Calculated properties

When a Zn atom (bonded to 5 O; 2.92 Å from the defect) at interstitial H (charge -1; as a hydroxyl; nearest metals Zn at 2.4 Å, Zn at 2.9 Å, In at 2.9 Å, Zn at 2.9 Å and In at 3.0 Å) in amorphous In-Zn oxide (In:Zn = 1:3) is calculated with DFT-r2SCAN (remark: such values missed their lab check; a learned potential made the glass; it may ionize in a larger cell; metals trap two of the electrons, and in HSE06 such forms are almost never as stable as charge +1; includes a lasting rearrangement of the glass), the ⁶⁷Zn C_Q is 20.4 MHz and the quadrupole asymmetry parameter η is 0.56. We ran DFT-HSE06 on C on O's site next to Ge on Al's site in alpha-Al2O3 (R-3c) (charge +1, spin 1, about C1 symmetry, nucleus: Al with 5 O at 1.84 to 1.97 Å and 1 C at 1.98 Å, 1.98 Å from the atom with the most spin) and found that its ²⁷Al nuclear quadrupole coupling constant (NQCC) is -5.30 MHz, its η is 0.60, its ∫(ρ↑ − ρ↓) dV over the atom's Voronoi cell is 0.046 electrons, its spin-up minus spin-down s occupation in the atom's PAW sphere is 0.004 electrons, its net p-electron spin within the atom's projector augmented-wave sphere is 0.015 electrons and its d-orbital spin population in the atom's PAW sphere is 0.012 electrons. When the aqueous conversion of [Ag(C2H3O2)2(H2O)]⁻ (T-shaped, singlet, ligand bound by 2 carboxyl O) to [Ag(C2H3O2)2]⁻ (linear, singlet, ligand bound by 2 carboxyl O) (balanced by liquid water; ligand, in any protonation state: acetate) is calculated with ωB97M-V/SMD//B3LYP-D4 with 12 explicit outer waters and a learned potential's vibrations (remark: not checked against measurements; unsure by about 10 kJ/mol), the Gibbs energy change under standard-state conditions at 25 °C is 6.0 kJ mol⁻¹. We ran harmonic transition-state theory on r2SCAN+rVV10//rev-vdW-DF2 on cleavage of SiH2Cl2* into SiHCl2* + H* on a Mo3Si(110) slab terminated by Si and pre-covered by 3.0 CO per nm² (surface cell area 1.35 nm²) (remark: the same calculation in rev-vdW-DF2 missed its lab check on clean surfaces' barriers; an adsorbed state may be short-lived; it may split as it lands) and found that its log10(kf/s⁻¹) at 200 °C is 11.1, its log10(kf/s⁻¹) at 300 °C is 11.5 and its log10(kf/s⁻¹) at 400 °C is 11.8. When an O atom (bonded to 3 Ga; 2.89 Å from the defect) at an O vacancy holding two H (charge +2; as one H on metal and a hydroxyl; the missing O was bonded to 2 Ga and 1 Zn; nearest metals Ga at 1.8 Å, Ga at 1.9 Å, Zn at 2.6 Å, Ga at 2.9 Å and Ga at 3.7 Å) in amorphous indium gallium zinc oxide with an atomic ratio of In:Ga:Zn = 1:4:1 is calculated with HSE06 on r2SCAN geometries (remark: such values missed their lab check; a learned potential made the glass), the ¹⁷O quadrupole coupling C_Q (eQV_zz/h) is 6.50 MHz. We ran r2SCAN ΔSCF on r2SCAN+rVV10 geometries on a Cl atom (bonded to Si, and to Zr of the surface; one of 2 alike) of intact adsorbed SiCl4 on hydroxylated m-ZrO2(-111) at a bridging OH coverage of 4.5 nm⁻² (surface coverage 0.75 nm⁻²) (remark: not checked against measurements; partly dissociated, with a bond stretched by over 18%; a bond of the surface opens) and found that its Cl 2p3/2 binding energy shift relative to Cl bonded to Si in gas-phase SiCl4 is -3.44 eV, its ΔBE_initial(Cl 2p3/2) vs. Cl bonded to Si in SiCl4(g) is -1.67 eV and its electronic relaxation part of the chlorine 2p3/2 XPS shift, referenced to Cl attached to Si in SiCl4 vapour is -1.77 eV. We ran r2SCAN-D4/SMD//B3LYP-D4 on the aqueous cleavage of the Si-Si bond of SiF-Si at a corner of a ten-atom cage cut from silicon and capped with H, as on a (111) face (a cluster model of silicon) by acid hydrolysis with H3O⁺ (second alternative to the lowest reaction path found, via an associative mechanism, 3 extra explicit waters, c(etchant) = 1 mol/L) (remark: this method missed its lab check; a structure keeps a stray imaginary mode; probably too high, as the hydronium must stay beside the bond) and found that its largest free energy barrier at 25 °C measured from the reactants or any preceding minimum is 164.7 kJ mol⁻¹. We ran PW6B95-D3(BJ)//ωB97X-D3(BJ) on the pre-reactive complex for the protonolysis reaction NiCl2 + CH3CH2OH → Ni(CH3CH2O)Cl + HCl in the gas phase (in the S = 1 spin state) (remark: not checked against measurements) and found that its ΔH(298 K) relative to separated reactants is -94.1 kJ mol⁻¹. We ran optB88-vdW//rev-vdW-DF2 on the surface reaction SiBr3CH3_ads → SiBr2CH3_ads + Br_ads on tetragonal MoSi2(110) terminated by both Mo and Si atoms (remark: not checked against measurements) and found that its energy of reaction with all species adsorbed separately is -0.43 eV. We ran DFT-r2SCAN on an O atom (bonded to 1 In and 2 Ga; 3.34 Å from the defect) at an O vacancy (charge 0; the missing O was bonded to 3 Ga; nearest metals Ga at 1.5 Å, Ga at 1.6 Å, Ga at 2.6 Å, In at 3.1 Å and Ga at 3.4 Å) in amorphous indium gallium oxide with an atomic In:Ga ratio of 1:2 (remark: not checked against measurements; a learned potential made the glass; with the core hole its sign may differ) and found that its initial-state O 1s binding energy relative to the average for oxygen in the defect-free film is 0.27 eV and its initial-state O 1s core-level shift (CLS) from the same atom's binding energy in the pristine structure is -0.15 eV. When H2O2* dissociation to 2 OH* on Ir(111) with 1.9 ethylcyclopentadienyl (EtCp) per nm² (surface cell area 1.61 nm²) is calculated with harmonic transition-state theory on rev-vdW-DF2 (remark: this method missed its lab check on clean surfaces' barriers), the log10(kf/s⁻¹) at 200 °C is 12.7, the log10(kf/s⁻¹) at 300 °C is 12.7, the log10(kf/s⁻¹) at 400 °C is 12.8 and the log10 of the reverse rate constant in s⁻¹ at 300 °C, per site at unit coverages is -9.0. When the (C_O–Si_Hf) defect complex in polar orthorhombic hafnium(IV) oxide (Pca21) (q = +1, S = 1/2, 4-fold coordinated O site with a mean Hf–O distance of 2.18 Å, approximate C1 symmetry) is calculated with DFT-HSE06 (remark: the electron may be partly the host's own), the total spin-up minus spin-down population of the C atoms is 0.72 electrons, the total spin-up minus spin-down population of the Hf atoms is 0.04 electrons, the total spin-up minus spin-down population of the O atoms is 0.21 electrons and the total spin-up minus spin-down population of the Si atoms is 0.02 electrons. We ran rev-vdW-DF2 on the band of the antisymmetric Si-C stretch of CH3 bonded to Si (mixed with the motion of the slab's own bonds; rock of CH3 bonded to Si; 2 modes per cell) at the reacting site before the step O-SiMe3* + HfCl4 → O-HfCl3* + SiMe3Cl (earlier: SiMe3(NMe2) binds at O-H and loses NMe2 as HNMe2) on Q³ α-cristobalite SiO2(101) surface (4.9 SiOH nm⁻²) (cell area 1.6 nm²) (remark: such values missed their lab check in r2SCAN+rVV10; less sure, as it couples to atoms that were held) and found that its intensity-weighted average harmonic wavenumber is 671 cm⁻¹. When MgO:Cd (rock salt, 2 Cd_Mg in 16 f.u.) (one quasi-random cell, stress-free, space group Fmmm, pseudocubic axes a ≤ b ≤ c, single domain at 0 K and fixed strain) is calculated with DFT (LDA) (remark: the same calculation in r2SCAN+rVV10 missed its lab check; r2SCAN+rVV10 misses the rise in permittivity seen in real (Be,Mg)O films), the ⟨εs⟩ is 11.6, the static dielectric tensor component εaa is 11.5, the static dielectric constant along b is 11.5 and the static dielectric tensor component εcc is 11.7. When Os solute substituting for Cu at the 60° dislocation with Burgers vector 1/2⟨110⟩ in copper (Fm-3m) (b = 1/2⟨110⟩, line direction ⟨110⟩, slip plane (111), defect spacing of 7.6 Å along the line) is calculated with RPBE on PBEsol geometries (remark: the same calculation in r2SCAN missed its lab check), the binding energy to the dislocation (positive = attractive) is 0.00 eV. We ran r2SCAN+rVV10 on a surface Ta atom (bonded to 5 N, and to F of the adsorbate; 0.5 Å below the adsorbate-free surface's top heavy atom; one of 2 alike) beside reacted CF2 (split into C (on N and Ta) and 2 × F (on Ta)) on clean cubic TaN(100) in a distorted geometry (surface coverage 0.65 nm⁻²) (remark: the thin slab distorts; the surface is metastable, as it has a lower form; other products may be lower) and found that its shortest Ta-N bond distance is 2.16 Å, its max. Ta-N bond distance is 2.29 Å and its Ta–F bond length to the adsorbate is 1.91 Å.